Computed values

Crystal; Space group; Functional; E_form [eV atom⁻¹]; experimental value
tetragonal KLi2TaS4; I-42m, no. 121; r2SCAN+rVV10; -1.39; -
Nb2PI2; P-3m1; PBE; -0.56; -
MgTeO4; I41md; r2SCAN; -1.73; -
tetragonal Ti2ReC; P4/mmm, no. 123; r2SCAN; -0.55; -
trigonal NaCoSe2; P-3m1, no. 164; r2SCAN; -0.70; -
tetragonal sodium zinc antimonide; P4/nmm, no. 129; r2SCAN; -0.41; -
Ca6N3H2I; P-3m1; r2SCAN+rVV10; -1.11; -
LiAg6In; Fm-3m; r2SCAN; -0.09; -
TaVH2; P2/m; r2SCAN; -0.20; -
orthorhombic InSnCl3; Cmc2_1, no. 36; r2SCAN+rVV10; -1.11; -
orthorhombic BiGaO3; Pmc2_1, no. 26; r2SCAN; -1.65; -
rhombohedral GST124; -; r2SCAN+rVV10; -0.10; formation enthalpy -79.14 kJ/mol (layered tetradymite-like, 298 K, silver-saturated, extrapolated from 455-505 K, EMF of galvanic cells)
Zr3Re4Os5; P3m1; r2SCAN; -0.20; -
monoclinic SrZn2Ge2O7; C2/c, no. 15; r2SCAN; -2.06; -
cubic Sc3InO; Pm-3m, no. 221; PBEsol; -1.58; -
cubic ScIr2Zn; Fm-3m, no. 225; r2SCAN; -0.66; -